CaMgPt$_2$P$_2$ (No. 26) / r2SCAN (remark: metallic, and in good metals electrons carry most of the heat) / K/G: 2.70 / longitudinal elastic wave velocity (v$_l$): 4.58 km/s / transverse elastic wave velocity v$_t$: 2.28 km/s / average sound velocity: 2.56 km/s / Debye temperature T$_D$: 289 K / minimum lattice thermal conductivity: 0.73 W m⁻¹ K⁻¹
Rh$_4$Zn$_3$As (No. 123) / r2SCAN / electronic density of states at the Fermi level N(E$_F$): 0.25 per eV per atom
Au2InGaO6 (C2/c) / r2SCAN / conduction-band effective mass: 1.10 m_0
Hf$_4$Ni$_3$Cu (No. 25) / r2SCAN / unscreened free-electron (Drude) plasma energy: 3.14 eV / smallest eigenvalue of the unscreened plasma frequency tensor: 2.61 eV / ħω of the lowest plasmon: 15.63 eV / fraction of incident sunlight absorbed by an opaque specimen: 42 % / fraction of daylight transmitted by a 10-nm-thick film: 25 % / bandwidth of hyperbolic dispersion: 0.00 eV
In$_2$SnTe (No. 122) / r2SCAN+rVV10 / electron effective mass for density of states calculations: 0.016 m_0 / effective density of states in the conduction band at 300 K: 5e+16 per cm³ / energy difference between the first and second conduction bands: 1.30 eV / hole eff. mass: 0.47 m_0 / hole DOS mass m$_{dh}$: 1.1 m_0 / 300 K effective density of valence-band states N$_V$: 3e+19 per cm³
NaBa3Si23 (Pm-3n) / r2SCAN / modulus of rigidity: 52.1 GPa / tensile modulus: 129 GPa / negative ratio of transverse to axial strain: 0.24 / calculated density: 3.30 g/cc / inverse volume compressibility: 84.1 GPa / universal anisotropy: 0.01
Ca3SbP (Cmcm) / r2SCAN+rVV10 shifted to the HSE06 gap / RI at 589 nm (along a): 3.13 / real part of the refractive index for E ∥ b at 589 nm: 3.52 / refractive index for 589 nm light polarised parallel to the c-axis: 3.37
MgIr$_4$Sn$_6$ (No. 121) / r2SCAN / elastic stiffness constant C$_{11}$: 230 GPa / elastic stiffness constant C$_{12}$: 79.6 GPa / elastic stiffness constant C$_{13}$: 85.2 GPa / elastic stiffness constant C$_{33}$: 245 GPa / elastic stiffness constant C$_{44}$: 67.3 GPa / elastic stiffness constant C$_{66}$: 40.1 GPa
Sc$_2$NiPd (No. 123) / r2SCAN / volume: 17 Å^3/atom
ZrPt$_2$Au (No. 139) / r2SCAN / elastic stiffness constant C$_{11}$: 284 GPa / elastic stiffness constant C$_{12}$: 178 GPa / elastic stiffness constant C$_{13}$: 168 GPa / elastic stiffness constant C$_{33}$: 320 GPa / elastic stiffness constant C$_{44}$: 103 GPa / elastic stiffness constant C$_{66}$: 116 GPa
Ca$_2$ScMn$_6$Si$_6$ (No. 139) / r2SCAN / Ca 3d PDOS at E$_F$ (states/eV/Ca atom): 0.16 / Sc 3d PDOS at E$_F$ (states/eV/Sc atom): 0.54 / Mn 3d PDOS at E$_F$ (states/eV/Mn atom): 0.84 / Si 3p PDOS at E$_F$ (states/eV/Si atom): 0.21
HfSnSe4 (C2/m) / r2SCAN+rVV10 / Hf 5d PDOS at E$_F$ (states/eV/Hf atom): 0.054 / Sn 5s PDOS at E$_F$ (states/eV/Sn atom): 0.060 / Sn 5p PDOS at E$_F$ (states/eV/Sn atom): 0.007 / Se 4p PDOS at E$_F$ (states/eV/Se atom): 0.15
Sc$_4$SiTeSe$_2$ (No. 10) / r2SCAN / worst-axis ρ$_{0λ}$: 33.4 ×10⁻¹⁶ Ω m²
Pd$_{12}$Pt$_3$In (No. 123) / r2SCAN / plasma frequency: 4.40 eV / square root of the mean-square Fermi velocity: 2.91 ×10⁵ m/s / resistivity–mean free path product (ρλ): 9.52 ×10⁻¹⁶ Ω m² / plasma frequency along the direction where it is lowest: 3.53 eV / maximum plasma frequency: 4.77 eV / best-axis ρλ: 8.14 ×10⁻¹⁶ Ω m²
Mg5CuAg6 (Immm) / r2SCAN / ⟨q$_{Bader}$⟩(Mg): 1.55 e / ⟨q$_{Bader}$⟩(Cu): -0.03 e / ⟨q$_{Bader}$⟩(Ag): -1.29 e
BaRuO$_5$ (No. 167) / r2SCAN / volume: 17 Å^3/atom
Ti$_4$FeCo$_3$ (No. 123) / r2SCAN / electronic density of states at the Fermi level N(E$_F$): 0.53 per eV per atom
MgNbZn$_6$ (No. 123) / r2SCAN / reflectivity at 450 nm: 56 % / reflectivity at 550 nm: 56 % / reflectivity at 633 nm: 58 % / reflectivity at 650 nm: 57 %
La$_2$Zn (No. 139) / r2SCAN / reflectivity at 450 nm: 64 % / reflectivity at 550 nm: 67 % / reflectivity at 633 nm: 61 % / reflectivity at 650 nm: 61 %
Hf3CSb (Cmcm) / r2SCAN (remark: metallic, and in good metals electrons carry most of the heat) / electronic thermal conductivity from the Wiedemann–Franz law at 300 K: 20 W m⁻¹ K⁻¹ / K/G: 1.81 / longitudinal elastic wave velocity (v$_l$): 4.64 km/s / transverse elastic wave velocity v$_t$: 2.62 km/s / average sound velocity: 2.91 km/s / Debye temperature T$_D$: 331 K / minimum lattice thermal conductivity: 0.80 W m⁻¹ K⁻¹
β-HgB$_4$O$_7$ / HSE06 / computed min. direct gap: 3.71 eV / computed E$_g$ (with SOC): 3.53 eV / computed smallest direct gap including spin–orbit coupling (SOC): 3.67 eV
BaGdCuO$_2$(BO$_3$) (No. 100) / r2SCAN+U / volume: 12 Å^3/atom
ErV$_6$Sn$_6$ (No. 191) / r2SCAN (remark: metallic, and in good metals electrons carry most of the heat) / K/G: 1.47 / longitudinal elastic wave velocity (v$_l$): 5.47 km/s / transverse elastic wave velocity v$_t$: 3.26 km/s / average sound velocity: 3.61 km/s / Debye temperature T$_D$: 408 K / minimum lattice thermal conductivity: 0.96 W m⁻¹ K⁻¹
K$_2$Pt(IO$_3$)$_6$ (No. 148) / r2SCAN / modulus of rigidity: 21.9 GPa / tensile modulus: 52.4 GPa / negative ratio of transverse to axial strain: 0.20 / calculated density: 5.28 g/cc / inverse volume compressibility: 28.6 GPa / universal anisotropy: 0.35